{"formula": "F2 O3 Sr2 Ti1", "sg": "P4/nmm", "case": "antisite F on the O sublattice, 4f site at (0.75, 0.25, 0.29), at the chemical potential limit giving the lowest defect formation energy", "xc": "r²SCAN with HSE06 band edges", "remark": "further charges may be stable", "formation energy in the +1 charge state with the Fermi level at the valence band maximum [eV]": -2.72, "formation energy in the 0 charge state with the Fermi level at the valence band maximum [eV]": 0.54}
{"formula": "Bi3 In1 S6", "sg": "Cmc21", "case": "(110) face, S termination above Bi, from the bulk band edges", "xc": "r²SCAN+rVV10", "electron affinity [eV]": 4.43}